First-principles data

Pt3Se4 [R-3m] by r2SCAN+rVV10 => theoretical density 10.70 g/cm^3, energy above the convex hull of competing phases 24 meV/atom, cohesive energy 4.55 eV per atom, electronic DOS g(EF) 0.31 per eV per atom
potassium zinc arsenide (K2Zn5As4) [Cmcm, orthorhombic] by r2SCAN => theoretical density 4.96 g/cm^3, energy above the convex hull of competing phases 2 meV/atom, cohesive energy 2.32 eV per atom
yttrium manganese germanide (YMn2Ge2) [I4/mmm, tetragonal], no spin by r2SCAN => theoretical density 7.09 g/cm^3, cohesive energy 3.83 eV per atom, electronic DOS g(EF) 1.234 per eV per atom [measured: YMn2Ge2 (ThCr2Si2 type, I4/mmm): density 6.63 g/cm³ (powder, 293 K, from lattice constants, neutron diffraction)]
BaS3 [P21212] by r2SCAN+rVV10 => theoretical density 3.66 g/cm^3, energy above the convex hull of competing phases 59 meV/atom, cohesive energy 4.13 eV per atom [measured: BaS3 (P-421m): density 3.94 g/cm³ (single crystal, X-ray density, X-ray diffraction)]
rock-salt HfN [Fm-3m, cubic] by r2SCAN => theoretical density 13.82 g/cm^3, cohesive energy 7.52 eV per atom, electronic DOS g(EF) 0.297 per eV per atom [measured: density 13.8 g/cm³ (cubic, 298 K), cohesive energy 7.99 eV per atom (NaCl type)]
scandium hafnium gallium germanide (ScHfGaGe3) [Amm2, orthorhombic] by r2SCAN => theoretical density 7.89 g/cm^3, energy above the convex hull of competing phases 25 meV/atom, cohesive energy 4.68 eV per atom, electronic DOS g(EF) 0.37 per eV per atom
CaYIn6 intermetallic [P4/mmm, tetragonal] by r2SCAN => theoretical density 6.79 g/cm^3, energy above the convex hull of competing phases 20 meV/atom, cohesive energy 3.04 eV per atom, electronic DOS g(EF) 0.49 per eV per atom
barium indium chromium oxide (Ba3InCrO6) [R-3c, rhombohedral] by r2SCAN => theoretical density 6.52 g/cm^3, energy above the convex hull of competing phases -29 meV/atom, cohesive energy 5.25 eV per atom
nickel zinc antimonide (NiZnSb) [F-43m, cubic] by r2SCAN => theoretical density 8.03 g/cm^3, energy above the convex hull of competing phases -28 meV/atom, cohesive energy 3.13 eV per atom, electronic DOS g(EF) 0.36 per eV per atom
CaCu intermetallic [Pnma, orthorhombic] by r2SCAN+rVV10 => theoretical density 3.71 g/cm^3, cohesive energy 3.26 eV per atom, electronic DOS g(EF) 0.481 per eV per atom [measured: density 3.52 g/cm³ (α, X-ray diffraction)]
gold gallium sulfide (AuGaS2) [P3m1, trigonal] by r2SCAN => theoretical density 7.34 g/cm^3, energy above the convex hull of competing phases 212 meV/atom, cohesive energy 3.36 eV per atom
LaPO [Cmcm, orthorhombic] by r2SCAN => theoretical density 5.41 g/cm^3, energy above the convex hull of competing phases 17 meV/atom, cohesive energy 5.93 eV per atom, electronic DOS g(EF) 0.17 per eV per atom
magnesium arsenide (MgAs2) [C2/m, monoclinic] by r2SCAN+rVV10 => theoretical density 4.70 g/cm^3, energy above the convex hull of competing phases 348 meV/atom, cohesive energy 2.76 eV per atom, electronic DOS g(EF) 0.31 per eV per atom
LiPtIn intermetallic [P-6m2, hexagonal] by r2SCAN => theoretical density 10.96 g/cm^3, energy above the convex hull of competing phases 65 meV/atom, cohesive energy 3.80 eV per atom, electronic DOS g(EF) 0.23 per eV per atom
dysprosium silver silicide (DyAgSi) [P-62m, hexagonal] by r2SCAN => theoretical density 8.34 g/cm^3, energy above the convex hull of competing phases -43 meV/atom, electronic DOS g(EF) 0.13 per eV per atom
Y2Mo3O12 [Pba2] by r2SCAN+U => theoretical density 3.86 g/cm^3, energy above the convex hull of competing phases 8 meV/atom [measured: Y2Mo3O12 (tetragonal, P-421m): density 4.79 g/cm³]
neodymium vanadium oxide (NdVO3) [P2_1/m, monoclinic] by r2SCAN+U => theoretical density 6.79 g/cm^3, energy above the convex hull of competing phases -106 meV/atom [measured: NdVO3 (perovskite, Pnma): density 6.868 g/cm³ (from unit-cell volume)]
dysprosium bismuth selenide (DyBiSe3) [R3m, rhombohedral] by r2SCAN+rVV10 => theoretical density 7.11 g/cm^3, energy above the convex hull of competing phases 38 meV/atom
MgSi2O5 [P-1, triclinic] by r2SCAN+rVV10 => theoretical density 3.66 g/cm^3, energy above the convex hull of competing phases 85 meV/atom, cohesive energy 6.22 eV per atom
cadmium beryllium oxide (Cd2BeO3) [Cmc2_1, orthorhombic] by r2SCAN => theoretical density 6.47 g/cm^3, energy above the convex hull of competing phases 82 meV/atom, cohesive energy 4.16 eV per atom
In4Se3S2 [P2_1/m, monoclinic] by r2SCAN+rVV10 => theoretical density 5.30 g/cm^3, energy above the convex hull of competing phases 58 meV/atom, cohesive energy 3.40 eV per atom
Ta2V3Ru intermetallic [P6_3/mmc, hexagonal] by r2SCAN+rVV10 => theoretical density 11.44 g/cm^3, energy above the convex hull of competing phases 20 meV/atom, cohesive energy 6.66 eV per atom, electronic DOS g(EF) 0.87 per eV per atom
indium iridium oxide (InIrO4) [P2/c, monoclinic] by r2SCAN+rVV10 => theoretical density 8.81 g/cm^3, energy above the convex hull of competing phases 82 meV/atom, cohesive energy 4.82 eV per atom, electronic DOS g(EF) 0.36 per eV per atom
CrBa24Si7O40 [I-4m2, tetragonal] by r2SCAN => theoretical density 5.76 g/cm^3, energy above the convex hull of competing phases 1 meV/atom, cohesive energy 5.87 eV per atom